At the r2SCAN+rVV10 level, the reaction SiH2* → SiH* + H* (decomposition of an adsorbed fragment; the group's H moves to a surface Si atom that is two bonds from its site) bridging the two atoms of one dimer (Si and Si) on otherwise clean Si(001)-2×1 with an in-plane strain of +3.0% (2.51 nm² surface cell) (remark: a bare dimer is flat rather than buckled in some state; on this stretched face a flat dimer may be lower) shows a TS distance between the H and Si atoms that become bonded of 1.68 Å, a R(Si-H) in the transition-state geometry, bond broken of 2.08 Å and a lower bound on ν‡ (imaginary mode, absolute value) of 821 cm^-1.